Simulation summary

mono-Cl-terminated Si(100)-(2×1) (one Cl bonded to each dimer atom), etch step (*Ge)2SiCl2 → the surface without it + SiCl2(g) (SiCl2 leaving; once the site has reacted with 1 Cl2; Ge in place of two of the site's Si neighbours), 1.18 nm² cell
functional: r2SCAN+rVV10
remark: includes the strain of a crowded layer
zero-point correction to the activation barrier: -0.06 eV
zero-point correction to the reaction energy (to the separated products): -0.09 eV

CH3NH adsorbed on C49 TiSi2(021) with Si termination (a < c < b setting)
functional: RPBE//rev-vdW-DF2
remark: the same calculation in rev-vdW-DF2 missed its lab check
formation energy (against CH4(g), NH3(g) and H2(g)): 0.33 eV